When the etch step (*O)SiF3 + HF(g) + H2O(g) → *OH + H2O(g) + SiF4(g) (HF breaking the last Si-O back bond, with H2O as the proton's relay; once the site has reacted with 2 HF) on NH2-terminated α-cristobalite SiO2(101) at 4.9 NH2 nm⁻² (A_cell = 1.63 nm²) is calculated with r2SCAN+rVV10 (remark: a proton is already shared or passed in the adsorbed state; the saddle covers only a later part of the step; the surface is metastable, as it has a lower form), the vibrational zero-point correction to ΔE‡ with respect to the pre-reaction adsorption complex is 0.03 eV. We ran PBEsol on r2SCAN geometries on Ca on Ti's site in Ti2N (P42/mnm) (remark: not checked against measurements) and found that its Ca impurity formation energy, referenced to bulk Ca and bulk Ti is 3.04 eV.